ωB97M-V//r²SCAN+rVV10 with a CCSD(T) cluster correction gives the etch step (*O)3SiF + H2O(g) → (*O)2SiF(OH) + *OH (H2O breaking the Si-O back bond) on OH-terminated α-cristobalite SiO2(101) (4.9 single silanols/nm²) (1.63 nm² cell) (remark: r2SCAN+rVV10 missed its lab check on barriers; a higher saddle may lie on the way) a barrier height measured from the adsorbed state of 1.89 eV, a ΔETS (relative to the separated reactants) of 1.26 eV and a barrier height for the reverse reaction of 0.73 eV.